Computed values

Ba$_{2}$SH$_{2}$ (space group P$\bar{3}$m1)
functional: PBEsol
Debye temperature Θ$_{D}$ from the average sound velocity: 249.6 K